Computed values

| Crystal | Space group | Case | Functional | Result |
|---|---|---|---|---|
| LiMg4V3O12 | I-42d, no. 122 | - | DFT (r2SCAN) | calculated energy gap 3.66 eV |
| SrAgTeBr | R-3m, no. 166 | - | r2SCAN+rVV10 | calculated energy gap 2.08 eV |
| He2CaZrF6 | Fm-3m, no. 225 | - | DFT (r2SCAN) | shortest Zr–F bond length 2.02 Å; shortest Ca–F bond length 2.25 Å; shortest He–F bond length 3.02 Å |
| CaEu(CN2)Br2 | Cm | - | DFT (r2SCAN) | ⟨V_Bader⟩(Ca) 13.7 Å^3; ⟨V_Bader⟩(Eu) 20.1 Å^3; ⟨V_Bader⟩(C) 6.3 Å^3; ⟨V_Bader⟩(N) 17.8 Å^3; ⟨V_Bader⟩(Br) 36.4 Å^3 |
| Rh6In2Sn3B2 | P-62m, no. 189 | 119Sn Mössbauer spectrum | DFT (r2SCAN) | Sn isomer shift δ (vs. CaSnO3 or SnO2) 1.72 mm/s; QS(Sn) 1.45 mm/s; EFG Vzz (Sn) -15.8 ×10²¹ V/m²; tin electric field gradient (EFG) asymmetry parameter 0.83 |
| K2NaInCl6 | P21/c, no. 14 | - | r2SCAN+rVV10 | calculated direct band gap 4.33 eV |
| SrRhBi | Pnma | - | r2SCAN+rVV10 | ε2 at 3 eV excluding the intraband (Drude) term 10; ε2 at 5 eV excluding the intraband (Drude) term 7.0 |
| Cu2Au8Ga | C2/m, no. 12 | - | DFT (r2SCAN) | mean atomic volume 16.4 Å³/atom |
| Nb2Ni3S8 | Pbam, no. 55 | - | DFT (r2SCAN) | stiffness coefficient c11 42.3 GPa; stiffness coefficient c12 14.6 GPa; stiffness coefficient c13 12.1 GPa; stiffness coefficient c22 69.0 GPa; stiffness coefficient c23 15.6 GPa; stiffness coefficient c33 179 GPa |
| Cu6GeMoS8 | F-43m, no. 216 | - | hybrid DFT (HSE06) | calculated energy gap including spin-orbit interaction 0.63 eV |
| CuBe | Pm-3m | - | DFT (r2SCAN) | ε1 at 633 nm -19; ε2 at 633 nm 1.5 |
| Rb2BaCdAs2 | Pmc21, no. 26 | - | r2SCAN+rVV10 shifted to the HSE06 gap | index of refraction for a-polarized light (589 nm) 3.66; refractive index at 589 nm for light polarized along b 3.31; index of refraction along c at a wavelength of 589 nm 3.50 |
| Sr3CrTa2O9 | P-3m1, no. 164 | - | r2SCAN+U | magnetization M 0.13 Bohr magnetons per atom |
| Rb3Mn2Br5Cl2 | I4/mmm | - | r2SCAN+U+rVV10 | shortest Mn–Cl bond length 2.46 Å; shortest Mn–Br bond length 2.67 Å; shortest Rb–Cl bond length 3.20 Å; shortest Rb–Br bond length 3.51 Å |
| Ba3CoRu2O9 | P-3m1 | - | r2SCAN+U | density of states effective mass for electrons 13 mₑ; effective conduction band density of states (300 K) 1.1e+21 cm^-3; spacing of the two lowest conduction bands in the spin channel of the CBM 0.07 eV; mh* 5.3 mₑ; density-of-states mass md* for holes 9.6 mₑ; valence-band effective DOS at 300 K 7.5e+20 cm^-3 |
| C6H7NO2S | Pc, no. 7 | - | r2SCAN+rVV10 | formation energy relative to the convex hull 222 meV/atom; cohesive energy per atom 4.74 eV per atom; ρ 1.61 g/cm³ |